DFT results

DFT-PBE predicts that a (010) slab of ordered Sc0.75In0.25N [P21/m, monoclinic] (4.9 Å film) has an EA of 3.23 eV.

DFT-PBEsol gives antimony replacing selenium (Sb_{Se}) in a sheet of ordered InSe0.5S0.5 (under -1.2% of biaxial strain in its plane, 11.1% Sb) (remark: doubtful) an E_vac − EF of 5.70 eV.